DFT results

CdSe4Zn3 [P-43m] by r²SCAN → isochoric specific heat at 298 K 0.305 J/(g K)
knebelite (FeMnO4Si) by r²SCAN+U → isochoric specific heat at 298 K 0.622 J/(g K)
MgO8P2SnSr [P-1] by r²SCAN → isochoric specific heat at 298 K 0.530 J/(g K)
CuMgO7P2 [P-1] by r²SCAN → isochoric specific heat at 298 K 0.676 J/(g K)
Ba3Fe2O5Te [P4/mmm] by r²SCAN → isochoric specific heat at 298 K 0.330 J/(g K)
RuO(PO4) [C2/c] by r²SCAN → isochoric specific heat at 298 K 0.538 J/(g K)
Ca2MgS3 [P-3m1] by r²SCAN → isochoric specific heat at 298 K 0.683 J/(g K)
Co3H2K2O10V2 [C2/m] by r²SCAN+U → isochoric specific heat at 298 K 0.657 J/(g K)